First-principles data

Within LDA on r2SCAN+rVV10 geometries, a ferroelectric Pca2_1 HfO2(111) film sandwiched between Ru(0001) electrodes under short-circuit conditions (6 cation planes thick, hcp Ru strained to fit the film, abrupt single-domain model, polarization counted from cubic fluorite, with 1 O removed for each outermost cation at its top interface, polarized toward the top interface) (remark: not checked against measurements; includes any change in the interface's reconstruction) is found to have a ΔE vs. stoichiometric interface (ref. O2, 0 K, no correction) of 4.55 eV per O removed.